DFT results

## ordered Hf0.125Ti0.875Si (Pm, monoclinic), uniaxial strain ε = -1.6% along [100]
PET-MAD-S 1.6 (machine-learned potential) results
volume per atom: 15.0 Å³ per atom